Calculated properties

| Formula | Space group | System | Functional | Result |
|---|---|---|---|---|
| Au6GeRb2Sn | No. 160 | - | r²SCAN | volume per atom 26.3 Å³ per atom |
| Y4PtAl3 | Pmm2 | -3% biaxial strain in the (010) plane | TM | average DOS within approximately ±0.2 eV of the Fermi level 0.812 states/eV per atom |